Computed values

compound	space group	functional	theoretical density [g/cm^3]	ΔE vs. competing phases [meV per atom]	cohesive energy (E<sub>coh</sub>) [eV atom⁻¹]
TaNbSi<sub>2</sub>N<sub>6</sub>	P3m1, trigonal	r2SCAN	5.85	196	6.27